* Ir₂AuZn₃ (space group Cmmm, orthorhombic): HSE frequency of the lowest Γ-point optical mode (negative values denote imaginary frequencies) 71.07 cm-1
* IrGaS (space group Pmn21): PET-OMat-S (machine-learned potential) G_VRH 69.97 GPa, polycrystalline Young's modulus (Hill) 178.0 GPa, Poisson's ratio (Hill) 0.272, polycrystalline longitudinal sound velocity 4.783 km s⁻¹, transverse sound velocity vt of the polycrystalline aggregate 2.677 km s⁻¹, Debye temperature from elastic constants 347.3 K